When the decomposition of adsorbed cyclic CH(SiH3)CHCHCHCH to adsorbed cyclopentadienyl and adsorbed SiH3 on the silicon-terminated (011) surface of RhSi in the MnP structure (axes ordered b < a < c) is calculated with RPBE//rev-vdW-DF2 (remark: a pose with a barely broken bond is lower; it probably has a faster way to split; only an estimate, as no saddle converged), the activation barrier relative to the adsorbed reactant is 0.35 eV.
When NiAs-type CuSn is calculated with r2SCAN+SOC + Boltzmann transport (remark: the same calculation in r2SCAN missed its lab check), the electron mean free path λ along a at 295 K, from the ρλ product and the phonon-limited resistivity is 15.9 nm, the electron mean free path λ along c at 295 K, from the ρλ product and the phonon-limited resistivity is 14.0 nm, the current-weighted electron MFP along a at 295 K is 16.4 nm and the electron mean free path along [001], weighted by contribution to the current, at 295 K is 15.5 nm.
When gaseous ZrBr2 (name: zirconium dibromide) is calculated with CCSD(T)//ωB97X-D3(BJ) (remark: not checked against measurements), the adiabatic IE is 7.18 eV and the electron affinity (vertical) is 1.53 eV.
We ran transition-state theory on r2SCAN+rVV10 on the reaction O-H* + Si(nPr)(OMe)3 → O-Si(nPr)(OMe)2* + MeOH (Si(nPr)(OMe)3 = trimethoxy(propyl)silane) on amorphous TiO2 with 4.1 OH per nm² (1.46 nm² cell, gas at 10 Pa) (remark: this method missed its lab check on sticking probabilities; one patch of a glass that a learned potential made; the saddle covers only part of the step; the saddle may be that of another motion; with estimated vibrations) and found that its log10(r_net / s⁻¹) per site at 150 °C, competing reactions neglected is 2.3, its log10(r_net / s⁻¹) per site at 250 °C, competing reactions neglected is 0.8, its log10(r_net / s⁻¹) per site at 350 °C, competing reactions neglected is -0.2 and its log10(r_net / s⁻¹) per site at 450 °C, competing reactions neglected is -0.9.
When near-interfacial V_O in an amorphous SiO2/InGaZnO4 bilayer, both layers amorphous (3.1 Å into the amorphous InGaZnO4 from interface 2, total charge +1, reaction: H in the O vacancy → the vacancy + H on a nearby anion) is calculated with r2SCAN + transition-state theory with a kT/h prefactor (remark: one path at one site in one model; not checked against measurements), the log10 of the ZPE-corrected forward rate constant in s⁻¹ at 125 °C is 1.6 and the log10 of the ZPE-corrected forward rate constant in s⁻¹ at 400 °C is 6.4.
We ran LDA on r2SCAN+rVV10 geometries on an unsupported (001) nanosheet comprising 6 cationic layers of orthorhombic Pca21-HfO2 (polar c axis, 1×2 supercell, 2 OH⁻ adsorbed on the positive surface and as many H⁺ on the negative, 2 Nd substituting for Hf and 1 O vacancy, all per 52 Å² cell, dopants in the central layers) (remark: not checked against measurements; the doped film is only metastable) and found that its solution energy (taking up hexagonal Nd2O3 and giving off monoclinic HfO2) is -0.096 eV per Nd.
When copper in an interstitial position (Cu_i) in alpha-quartz O2Si (space group P3221) (charge 0, spin 1/2, about C2 symmetry, nucleus: Cu with 2 O at 2.15 to 2.16 Å and 1 Si at 2.33 Å, part of the defect and with the most spin) is calculated with PBEsol on HSE06 geometries (remark: transition-metal guests' couplings missed their lab check; this charge is never the stable one; the orbital term is left out, and may be large), the dipolar ⁶³Cu hyperfine coupling A_dip (A∥ = A_iso + 2A_dip) is 19.2 MHz.
When the band of the antisymmetric deformation of CH3 bonded to Si (4 modes per cell) at the reacting site after the step N-H* + SiMe2(NMe2)2 → N-SiMe2(NMe2)* + HNMe2 on β-Si3N4(0001) surface terminated with 6.0 NH2 and 6.0 NH per nm² (computational cell 1.5 nm² in area) is calculated with DFT (PBEsol) (remark: not checked against measurements; the product may have lower forms; rough, from few k-points), the IR band intensity per simulation cell (sum over both field directions parallel to the surface) is 8.2 km/mol.